DFT results

When Hf_Ga defect near the interface between amorphous Al$_2$O$_3$ and the amorphous InGaZnO$_4$ beneath it (depth in a-InGaZnO$_4$ = 3.8 Å, relative to interface 1) is calculated with TASK (remark: one site in one model; shallow levels aren't counted; includes a wider rearrangement of the stack), the only stable charge state within the gap of amorphous InGaZnO$_4$ is 1 e.